Al$_{5}$InP$_{2}$As$_{3}$Sb (Pmm2)
functional: PBEsol
remark: doubtful
conduction-band effective mass: 0.32 mₑ

chalcopyrite AgAlSe2 (I-42d), Sc substituting for Al, 1 in 10
functional: LDA
remark: doubtful: it includes the strain energy of another functional's geometry
energy of substitution: -1.3 eV